* monoclinic hafnium(IV) oxide [P2₁/c, no. 14], fluorine–sulfur complex (Fᵢ–S_O): r²SCAN (remark: S_O–F_i(+6) can rearrange into a lower defect; S_O–F_i(+6) may not be converged; S_O–F_i can rearrange into a lower defect; the host may rearrange around S_O(+6); S_O(+6) may not be converged; the host may rearrange around F_i(0); F_i can rearrange into a lower defect) binding energy (positive if they attract) (S_O(+6) + F_i(0) → S_O–F_i(+6)) 1.88 eV